Compound  Case  Theory  Remark  Stretched C-O bond length in the TS geometry (bond breaking) [Å]  Transition-state imaginary-mode wavenumber with immobile slab atoms, sign dropped [cm^-1]  q_Bader(ads) at the TS [e]  Zero-point energy correction to the forward activation energy [eV]
the reaction CH2CHCHCH2O* → CH2CHCHCH2* + O* on Rh(111)  -  rev-vdW-DF2  -  2.03  380  -0.65  -0.08
decomposition of surface-bound HCOO to surface-bound HCO and oxygen adatom on Ru(0001)  -  rev-vdW-DF2  -  1.68  408  -0.98  -0.08
CHOH* → CH* + OH* on the N-terminated ε-TaN(10-11) surface  -  rev-vdW-DF2  -  1.69  321  -1.00  -0.04
decomposition of surface-bound HCO to surface-bound CH and oxygen adatom on Ni(111)  -  rev-vdW-DF2  -  1.78  532  -0.92  -0.04
dissociation of adsorbed CO2 into adsorbed CO and O on C-precovered Ir(111) (3.9 C atoms per nm²)  supercell area of 1.03 nm²  rev-vdW-DF2  the search may have missed a lower arrangement of the layer  1.85  343  -0.69  -0.05
COOH* → CO* + OH* on Si-terminated C54-TiSi2(111)  -  rev-vdW-DF2  -  1.83  283  -0.90  -0.09
the reaction CHOH* → CH* + OH* on Mo(110)  -  rev-vdW-DF2  -  1.76  445  -0.96  -0.05
the reaction CH3C(O)CHC(CH2)O* → CH3C(O)CHCCH2* + O* on Al/Sc-terminated Al3Sc(111)  -  rev-vdW-DF2  -  1.75  276  -3.22  -0.07